Calculated properties

formula & system & theory & remark & result \\
\hline
zinc blende boron nitride & Al interstitial defect (Al_i), q = +1, no scattering by free electrons or holes & r2SCAN + T-matrix and Boltzmann transport & this method missed its lab check on dopants that give free carriers; the defect's scattering is probably a little low; rough, as it's largely extrapolated to long waves & lattice thermal conductivity at 300 K (1e21 defects/cm³) 63.2 W/(m K) \\
SiO2(101) (α-cristobalite, 4.9 single silanols/nm²) & band of the torsion of OH bonded to Si (one mode per cell) at the reacting site after the step O-SiMe3* + HfCl4 → O-HfCl3* + SiMe3Cl (earlier: SiMe3(NMe2) binds at O-H and loses NMe2 as HNMe2), lateral cell size 1.6 nm² & PBEsol & such values missed their lab check in r2SCAN+rVV10; the product may have lower forms & harmonic wavenumber 527 cm-1 \\